Calculated properties

harmonic transition-state theory on r²SCAN+rVV10//rev-vdW-DF2 gives the reaction Ir(acac)3* → Ir(CH<sub>3</sub>C(O)CC(CH<sub>3</sub>)O)(acac)2* + H* on Ir(211) precovered with 5.5 CO per nm² (1.82 nm² cell, acac: acetylacetonate) (remark: the same calculation in rev-vdW-DF2 missed its lab check on clean surfaces' barriers; may be too fast, as any rise to the separated fragments isn't counted) a log10 of the forward rate constant in s⁻¹ (200 °C) of 10.6, a log10 of the forward rate constant in s⁻¹ (300 °C) of 11.1 and a log10 of the forward rate constant in s⁻¹ (400 °C) of 11.4. r²SCAN-D4/SMD//B3LYP-D4 predicts that aqueous F⁻/NH<sub>4</sub>⁺ cleavage of the Ge–Ge bond in GeH(GeH<sub>3</sub>)(OH)–GeH<sub>3</sub>, a cluster model for germanium (3 extra explicit H2O, [preassociated etchant] = 1 M, direct route, no adduct) (remark: this method missed its lab check; ωB97M-V's barriers for Ge and SiGe are far above those from measured etch rates) has a Gibbs energy barrier at 25 °C (largest rise from the reactants or any minimum reached first) of 117.1 kJ/mol and a log10 of the Eyring rate per bond in s⁻¹ (25 °C, 1 mol/L of preassociated etchant) of -7.7. BEEF-vdW on rescaled rev-vdW-DF2 geometries gives inward diffusion of O at the Ni/Si-terminated NiSi(111) surface (axes b < a < c, 1.3 O atoms/nm², from its most stable site up to 2.15 Å deep to that 2.15 to 4.3 Å deep) (remark: not checked against measurements; a host atom moved far off its site; metastable, as a structure with a displaced host atom lies over 1 eV lower; the saddle leads to a state with a displaced host atom; not the effective barrier, as the route passes a lower minimum that would trap the atom) an energy of the saddle point relative to the starting site (without zero-point energy) of 0.34 eV. PBEsol ΔSCF on r²SCAN+rVV10 geometries predicts that a Zn atom (in C2H5Zn; bonded to C, and to 2 O of the surface) of the adsorbed product of the step O-H* + ZnEt2 → O-ZnEt* + C2H6 on hydroxylated wurtzite ZnO(10-10), with 3.0 terminal OH, 3.0 bridging OH and 3.0 H<sub>2</sub>O per nm² of surface (at a coverage of 0.75/nm²) (remark: its lab check passed, but had no case like this; the product may have lower forms) has a core-level Zn 2p3/2 binding-energy shift (relative to the substrate's own line) of 0.99 eV. harmonic transition-state theory on r²SCAN+rVV10//rev-vdW-DF2 predicts that the reaction RuO(cymene)* → RuO* + cymene* on Ru(10-11) (cymene: p-cymene) (remark: the same calculation in rev-vdW-DF2 missed its lab check on barriers; the barrier may be far too high, as the path may not begin at the reactant's lowest pose) has a log10 of the backward rate constant in s⁻¹ (300 °C, per site at unit coverages) of 2.6. binary-encounter-Bethe (BEB) theory on G0W0 levels//ωB97X-D3(BJ) predicts that gaseous PbOCl (name: chlorooxolead) (remark: not checked against measurements; too low, as an outer core shell is left out) has a total electron-impact ionization cross section at 12 eV of 0.344 Å², a total electron-impact ionization cross section at 15 eV of 1.80 Å², a total electron-impact ionization cross section at 20 eV of 4.01 Å², a total electron-impact ionization cross section at 30 eV of 6.82 Å², a total electron-impact ionization cross section at 50 eV of 8.91 Å² and a total electron-impact ionization cross section at 70 eV of 9.21 Å². HSE06-D3(BJ)//r²SCAN+rVV10 predicts that the reaction O-W(NtBu)2(NMe2)* + H2O2 → O-W(NtBu)2(OOH)* + HNMe2 (co-reactant's ligand exchange; following O-H* + W(NtBu)2(NMe2)2 → O-W(NtBu)2(NMe2)* + HNMe2; the grafted W is bonded to one O of the surface) on α-cristobalite SiO2(101) with 4.9 single silanols per nm² (1.63 nm² cell) (remark: not checked against measurements) has an adsorption energy before reaction (negative if bound) of -0.73 eV, a reaction energy (from the separated reactants to the separated products) of 0.10 eV, a reaction energy (from the separated reactants to the separated products, at the best site found) of -0.05 eV, a reaction energy (from the separated reactants to the adsorbed products, before desorption) of -0.84 eV and a desorption energy of the gaseous product of 0.93 eV. r²SCAN+rVV10 gives a slab model of the orthorhombic Pbcn ZrO<sub>2</sub> (010) surface (free-standing, 6 cation layers) (reference cell for hkl: 5.0 × 5.6 × 5.2 Å, adsorbate loading per face: 2 H<sub>2</sub>O per 26 Å²) (remark: not checked against measurements; the Pbcn crystal isn't quite a minimum; it may have no barrier to the lower form; only metastable) a mean bond length of OH bound to 2 cations (at the surface) of 2.14 Å, a mean Bader charge of OH bound to 2 cations (at the surface) of -0.70 e, a mean bond length of H2O bound to 1 cation (at the surface) of 2.34 Å and a mean Bader charge of H2O bound to 1 cation (at the surface) of 0.00 e. rev-vdW-DF2 on r²SCAN+rVV10 geometries gives the reaction Ga-O + H2S → Ga-SH + H-O of one molecule with one Ga-O bond in a-Ga<sub>2</sub>O<sub>3</sub> (lowest among the bonds of this kind examined) (remark: the same calculation in r2SCAN+rVV10 missed its lab check on reaction energies; a learned potential made the glass; the search is unsure in glasses with a metal; the attacked bond doesn't fully break) a reaction energy (from the free gas and the empty glass, negative if favourable) of -0.84 eV. LAK with a full core hole on r²SCAN geometries predicts that the mean spectrum of 56 random O atoms in amorphous indium-zinc oxide (1:1 In:Zn) (defect-free, 1 eV broadening, energy axis calibrated against the measured ZnO peak) (remark: such values missed their lab check; a learned potential made the glass) has an onset of the O K-edge absorption (where the cross-section reaches 0.25 Mb) of 531.51 eV, a centroid of the O K-edge absorption (over 528 to 548 eV) of 538.28 eV, a peak energy of the O K-edge absorption (1st of 2 peaks) of 533.7 eV and a peak energy of the O K-edge absorption (2nd of 2 peaks) of 537.4 eV. rev-vdW-DF2 gives the elementary step Ni(CH<sub>2</sub>CHCH<sub>2</sub>)* + * → Ni(CH<sub>2</sub>CHCH)* + H* on Ni(111) (remark: this method puts whole depositions too far uphill) a reaction energy (each species adsorbed separately) of -0.08 eV. PBE0-D3(BJ)/SMD//B3LYP-D4 predicts that H<sub>3</sub>O⁺-mediated Mo–O bond hydrolysis in MoO<sub>2</sub>(OH)–OMoO<sub>2</sub>OH (MoO<sub>3</sub> cluster model) in aqueous solution (1 M etchant, no further explicit water, hydrolysis) (remark: this method missed its lab check; the change with temperature is unreliable; rough, as its top isn't a saddle; the metal has fewer neighbors than in many solids, so may react far more easily than its film; the metal may hold too few waters; with so few waters the barrier may be far off; ωB97M-V's barriers on metals are below measured ones; forms with a further bridge, which can be much lower, were left out) has a log10 of the Eyring rate per bond in s⁻¹ (80 °C, 1 mol/L of etchant) of 5.4 and a log10 of the Eyring rate per bond in s⁻¹ (160 °C, 1 mol/L of etchant) of 5.5. r²SCAN on HSE06 geometries predicts that Ca at the Al position in alpha-Al<sub>2</sub>O<sub>3</sub> [R-3c] (charge +1, spin 1, about C1 symmetry, nucleus: Al with 6 O at 1.80 to 2.05 Å, 2.0 Å from the atom with the most spin, mean of 2 alike) (remark: the isotropic part lacks core polarization) has an isotropic ²⁷Al hyperfine coupling a of -6.53 MHz and an axial ²⁷Al hyperfine coupling b (A∥ = a + 2b) of -0.30 MHz. r2SCAN predicts that an In atom (with a share of the trapped electrons; neighbours O at 2.11, 2.21, 2.29 and 2.35 Å; nearest metal Zn at 2.64 Å; 1.54 Å from the defect) at an O vacancy (charge 0; the missing O was bonded to 2 In and 2 Zn; nearest metals In at 1.5 Å, Zn at 1.9 Å, Zn at 2.4 Å, In at 2.5 Å and Zn at 2.9 Å) in amorphous In-Zn oxide (In:Zn = 1:2) (remark: such values missed their lab check, which had only other elements; a learned potential made the glass; includes a lasting rearrangement of the glass) has a quadrupole coupling C_Q of ¹¹⁵In of -250 MHz and a field-gradient asymmetry η of 0.34. PW6B95-D3(BJ)//ωB97X-D3(BJ) (ωB97X-V for some structures) predicts that the gas-phase reaction MoO2Br2 + Si(OH)3(Si(OH)3) → MoO2(Si(OH)3)Br + SiBr(OH)3 (second reactant: a molecular model of an oxygen vacancy, which is an Si-Si bond; surface modeled: silica) (remark: not checked against measurements; another of the model's groups binds in the highest saddle, which may lie too low; a far lower saddle may exist) has an activation enthalpy at 298 K (from separated reactants, singlet path) of 68.6 kJ/mol. harmonic transition-state theory on optB88-vdW//rev-vdW-DF2 gives the reaction SiH3Cl* → SiH2Cl* + H* on Si-terminated CoSi2(111) precovered with 2.7 Me-amd per nm² (1.49 nm² cell, Me-amd: N,N'-dimethylacetamidinate) (remark: the same calculation in rev-vdW-DF2 missed its lab check on clean surfaces' barriers; the layer rearranges into a lower form than its reference; the layer has a lower arrangement that the search missed; DFT didn't follow the whole path) a log10 of the backward rate constant in s⁻¹ (300 °C, per site at unit coverages) of 0.8. r²SCAN-D4 on a saddle from the learned potential OrbMol-v2 predicts that the silyl-transfer reaction RuCl4 + Si2Cl6 → Ru(SiCl3)Cl3 + SiCl4 in the gas phase (remark: not checked against measurements; DFT didn't confirm this saddle; a ground state's spin is unsure) has a transition-state electronic energy relative to the separated reactants (singlet path) of 74.2 kJ/mol. HSE06 ΔSCF on r²SCAN geometries predicts that the Cl–Nb complex (Cl<sub>S</sub>–Nb<sub>Mo</sub>) in 2H-MoS<sub>2</sub> [P6<sub>3</sub>/mmc] (2H polytype, at the measured lattice, charge 0, atom: Cl with 2 Mo at 2.47 Å, 1 Nb at 2.50 Å and 5 S at 3.17 to 3.19 Å, part of the defect) (remark: such values missed their lab check, which had only other elements) has a core-level Cl 2p binding-energy shift (relative to Cl on S's site at charge +1) of -0.52 eV. DD-r²SCAN + one-dimensional multiphonon theory with HSE06 coupling gives Pd at the Mg position in MgO [Fm-3m] (total magnetization (μB): 1 for q = -1, 0 for q = -2) (remark: depends on where the coupling is taken; such values missed their lab check badly, and real capture can be far faster) a direct multiphonon capture cross-section at 300 K (electron capture at charge -1) of 1.9e-17 cm². HSE06 ΔSCF predicts that an O atom (bonded to 1 S at 1.54 Å, 1 Al at 1.87 Å and 1 In at 2.43 Å; bonded to the added S; at the interface) at an O vacancy with added S (charge +6; 0.9 Å into the amorphous InGaZnO4 from the interface) in a stack of amorphous Al2O3 on amorphous InGaZnO4 (remark: atoms' shifts narrowly missed their lab check; one small model of the interface; includes a wider rearrangement of the stack; an unsure alignment; atoms move off their sites) has a core-level O 1s binding-energy shift (relative to the mean line inside the atom's own layer without the defect) of 3.36 eV. HSE06 on r²SCAN+rVV10 geometries gives Zr-doped 2H-MoS<sub>2</sub> (P63/mmc, 12.5% of Mo sites substituted, 2.3×10²¹ cm⁻³) (non-SOC calculation, bulk layered phase, ordered array of charge-neutral dopants, undoped lattice constants from r2SCAN+rVV10) (remark: not checked against measurements) a calculated band gap of the undoped host of 1.489 eV. HSE06 gives the F–Y complex (F<sub>O</sub>–Y<sub>Ge</sub>) in quartz-type GeO<sub>2</sub> (charge +1, spin 1/2, about C1 symmetry, nucleus: Ge with 4 O at 1.73 to 1.80 Å, 1.8 Å from the atom with the most spin) (remark: the isotropic part lacks core polarization) a principal ⁷³Ge hyperfine value (smallest in size) of 21.1 MHz, a principal ⁷³Ge hyperfine value (middle in size) of 21.3 MHz and a principal ⁷³Ge hyperfine value (largest in size) of 22.6 MHz. harmonic transition-state theory on r²SCAN+rVV10//rev-vdW-DF2 gives the elementary step HCOOH* → CHOH* + O* on CH<sub>2</sub>CHCH<sub>2</sub>-covered Rh(211) with 2.8 preadsorbed CH<sub>2</sub>CHCH<sub>2</sub> per nm² (cell cross-section 1.07 nm^2) (remark: the same calculation in rev-vdW-DF2 missed its lab check on clean surfaces' barriers; the layer rearranges into a higher form than its reference, and a lower one may exist; the barrier may be too high, as the path starts above the reactants' lowest state; the slab's lower magnetic state isn't used) a log10 of the backward rate constant in s⁻¹ (300 °C, per site at unit coverages) of 5.2. r2SCAN gives Ir at the Be position in wurtzite BeO [P6<sub>3</sub>mc] a Bader charge of the Ir atom (defect charge +3) of 1.91 e, a Bader charge of the Ir atom (defect charge +2) of 1.64 e, a Bader charge of the Ir atom (defect charge +1) of 1.30 e, a Bader charge of the Ir atom (defect charge -1) of 0.39 e, a Bader charge of the Ir atom (defect charge -2) of -0.27 e and a Bader charge of the Ir atom (defect charge -3) of -1.01 e. optB86b-vdW on r²SCAN geometries gives solute Sn atoms in Ni<sub>3</sub>Si [Pm-3m] (element-rich limits at μ<sub>i</sub> = μ<sub>i</sub>(pure element) or where a vacancy formation energy reaches zero, other compounds neglected) (remark: not checked against measurements; a lower, disordered structure isn't counted; this route is in doubt) an equilibrium activation energy of diffusion as an interstitial, from its most stable site (Ni-rich) of 6.79 eV and an equilibrium activation energy of diffusion as an interstitial, from its most stable site (Si-rich) of 5.22 eV. HSE06 on r²SCAN geometries predicts that an O atom (bonded to 1 In, 2 Ga and 1 Zn at 1.88 to 2.33 Å) in amorphous In-Ga-Zn oxide (In:Ga:Zn = 2:3:1) (defect-free, quenched sample 6) (remark: such values missed their lab check; a learned potential made the glass) has a quadrupole coupling C_Q of ¹⁷O of 4.19 MHz. r2SCAN gives a Ga atom (bonded to 4 O; 3.79 Å from the defect) at an O vacancy holding one H (charge +1; as H on metal; the missing O was bonded to 3 In and 1 Ga; nearest metals Ga at 1.9 Å, In at 2.3 Å, In at 2.6 Å, In at 2.7 Å and Ga at 3.6 Å) in amorphous indium-gallium oxide (1:1 In:Ga) (remark: such values missed their lab check; a learned potential made the glass) a quadrupole coupling C_Q of ⁷¹Ga of 17.7 MHz and a field-gradient asymmetry η of 0.77. PBEsol with a finer k-mesh on r²SCAN+rVV10 geometries gives a shorted capacitor of polar (Pca21) Hf0.5Zr0.5O2 (111) between Ru(0001) electrodes (6 cation planes thick, ordered alloy, hcp Ru strained to fit the film, abrupt single-domain model, polarization counted from cubic fluorite, with V in place of all the outermost cations and 1/2 O added for each outermost cation at its top interface, polarized away from the top interface) (remark: the same calculation in HSE06 missed its lab check; sensitive to spin) an electron barrier (interface that the polarization points away from) of 1.79 eV, an electron barrier (interface that the polarization points toward) of 1.78 eV, a hole barrier (interface that the polarization points away from) of 2.18 eV and a hole barrier (interface that the polarization points toward) of 2.19 eV. PBEsol on HSE06 geometries predicts that an O vacancy (charge 0; 1.7 Å into the amorphous Al2O3 from the interface at the N face (000-1) of Al0.25Ga0.75N; nearest its centre are H at 0.4 Å, Al at 1.9 Å and Al at 2.0 Å) in a stack of Al<sub>2</sub>O<sub>3</sub> on (0001) Al<sub>0.25</sub>Ga<sub>0.75</sub>N (remark: atoms' shifts narrowly missed their lab check; one small model of the interface; the glass has partly ordered; atoms move off their sites; a bond of the stack has broken) has an initial-state O 1s binding-energy shift caused by the defect (one atom 3.3 Å from the defect's centre) of 0.20 eV, an initial-state Al 2p binding-energy shift caused by the defect (one atom 3.5 Å from the defect's centre) of 0.33 eV and an initial-state N 1s binding-energy shift caused by the defect (one atom 3.5 Å from the defect's centre) of -1.53 eV. PW6B95-D3(BJ)//ωB97X-D3(BJ) predicts that the protonolysis reaction InCl<sub>3</sub> + CH<sub>3</sub>CH(CH<sub>3</sub>)OH → In(CH<sub>3</sub>CH(CH<sub>3</sub>)O)Cl<sub>2</sub> + HCl in the gas phase has a reaction enthalpy at 298 K of 74.0 kJ/mol. TASK predicts that interstitial H near the SiO<sub>2</sub>/Si(110) interface (host a-SiO<sub>2</sub>, depth from interface 1: 4.4 Å, bonded neighbors: 1 O at q = +1, 1 Si at q = -1) (remark: one site in one model; one charge is only metastable; its rebonding leaves an atom further out short of a bond; the same calculation in HSE06 missed its lab check) has a transition level above valence band of Si (0/-1) of -0.87 eV. r2SCAN predicts that wurtzite Zn0.67Mg0.33O with Sc on 8.33% of the cation sites and compensating vacancies on 4.17% of the cation sites (stress-free, one quasi-random Zn26Mg16Sc4O48 cell) (remark: the same calculation in r2SCAN+rVV10 missed its lab check) has an optical permittivity perpendicular to c of 3.54 and an optical permittivity along c of 3.63.